Simulation summary

Calculations on the elementary step (CH3)2NNH2* → N(CH3)2* + NH2* on Ir(111) at an Cl precoverage of 7.8 nm⁻² (1.03 nm² cell) with r2SCAN+rVV10//rev-vdW-DF2 (remark: the same calculation in rev-vdW-DF2 missed its lab check on clean surfaces' barriers; the barrier may be too high, as the path starts above the reactants' lowest state; the saddle has no imaginary mode on a rigid slab; the layer rearranges into a higher form than its reference, and a lower one may exist; the search may have missed a lower arrangement of the layer) yield an activation barrier from the adsorbed reactant of 1.67 eV and an energy of the transition state less that on the clean surface, both relative to the gas of 1.97 eV.

Calculations on the decomposition of HCOOH* to COOH* + H* over Mo(321) in the presence of coadsorbed cyclopentadienyl (Cp) at 2.4 nm⁻² (1.67 nm² cell) with optB88-vdW//rev-vdW-DF2 (remark: the same calculation in rev-vdW-DF2 missed its lab check on clean surfaces' barriers; the layer has a lower arrangement that the search missed; the barrier may be far too high, as the path may not begin at the reactant's lowest pose) yield an activation barrier from the adsorbed reactant of 0.79 eV and a reverse activation barrier from the separately adsorbed products of 1.00 eV.